Crystal & Symmetry & Theory & Incompressibility [GPa] \\
\hline
Sc$_3$InHfN$_5$ & R3m, No. 160 & r²SCAN & 220 \\
La2Ta2C3 & C2/m & r²SCAN & 130 \\
CuCdZnTe3 & C2/m & r2SCAN+rVV10 & 44 \\
PbCu$_6$MnW$_8$O$_{32}$ & P1, No. 1 & r2SCAN+U & 129 \\
neodymium iodate & P2$_1$/c, No. 14 & r²SCAN & 37 \\
Bi$_4$GeS$_8$ & F-43m, No. 216 & r²SCAN & 38 \\
LuBiMg2O6 & R3 & r²SCAN & 137 \\
PbTiO4 & Pca21 & r2SCAN+rVV10 & 169 \\